Simulation summary

[GGA-PBEsol] Al1 Ga2 Sb3(010) in Imm2, no. 44, 19.5 Å slab: valence band maximum below the vacuum level = 4.63 eV